Calculated properties

Formula & Method & Remark & ΔE$_{sub}$ of Ga relative to the most stable Ga state there [eV] & Excess energy of the Ga_Cu–V_Cu defect complex over the most favorable Ga state there [eV] \\
\hline
migration of Ga along a Σ3 [1-10](111) symmetric tilt grain boundary in fcc-Cu & DFT (PBEsol) & the same calculation in r2SCAN missed its lab check & 0.00 & 1.13 \\